{"compound": "monoclinic GeSi7", "space_group": "Pm", "system": "+2.4% uniaxial strain along [001]", "method": "r²SCAN", "ΔE vs. the undeformed cell [meV per atom]": 6.385, "stress along the uniaxial loading direction (positive for tension) [GPa]": 4.197}
{"compound": "rhombohedral Bi2Te3", "space_group": "R-3m", "system": "+2% biaxial strain in the (0001) plane", "method": "GFN1-xTB (tight binding)", "ΔE vs. the undeformed cell [meV per atom]": 3.229, "average in-plane stress (tensile positive) [GPa]": 0.862}
{"compound": "WMoS4", "system": "sheet, +1% biaxial strain in its plane", "method": "PBE", "ΔE vs. the undeformed cell [meV per atom]": 2.613, "average in-plane stress σ2D (+ tensile, − compressive) [N/m]": 1.605}
{"compound": "monoclinic HfWTi2O8", "space_group": "Pm", "system": "+1% biaxial strain in the (001) plane, other dimensions held", "method": "PBEsol", "ΔE vs. the undeformed cell [meV per atom]": 3.201, "average in-plane stress (tensile positive) [GPa]": 4.966}
{"compound": "monoclinic InAlB2N4", "space_group": "Pm", "system": "+1% biaxial strain in the (010) plane", "method": "PBE", "ΔE vs. the undeformed cell [meV per atom]": 2.319, "average in-plane stress (tensile positive) [GPa]": 4.126}
{"compound": "chalcopyrite CuInSe2", "space_group": "I-42d", "system": "+4.5% uniaxial strain along [110]", "method": "PBE", "ΔE vs. the undeformed cell [meV per atom]": 8.811, "stress along the uniaxial loading direction (positive for tension) [GPa]": 2.538}
{"compound": "InGaPAs", "space_group": "Pm", "system": "-3% biaxial strain in the (100) plane", "method": "r²SCAN", "ΔE vs. the undeformed cell [meV per atom]": 22.52, "average in-plane stress (tensile positive) [GPa]": -5.180}
{"compound": "beta-GaAlO3", "system": "+3.6% biaxial strain in the (010) plane", "method": "RPBE", "ΔE vs. the undeformed cell [meV per atom]": 26.67, "average in-plane stress (tensile positive) [GPa]": 10.53}